4H-SiC (P63mc) with Mn on 6.25% of the C sites (3.0×10²¹ cm⁻³), periodic array of neutral dopants, site beside 4 Si (hexagonal), at the undoped r2SCAN lattice, site symmetry m, no spin-orbit coupling / TASK on r2SCAN geometries (remark: not checked against measurements; another form is close in energy, and other methods may prefer it) / calculated mean energy of the fourth-lowest majority-spin impurity band in the gap (above the valence band edge): 1.27 eV / calculated bottom of the fourth-lowest majority-spin impurity band in the gap (above the valence band edge): 1.11 eV / calculated top of the fourth-lowest majority-spin impurity band in the gap (above the valence band edge): 1.51 eV / filling of the fourth-lowest majority-spin impurity band in the gap: 100 % / share on Mn of the fourth-lowest majority-spin impurity band in the gap: 80 % / share on Mn's neighbors of the fourth-lowest majority-spin impurity band in the gap: 6.0 %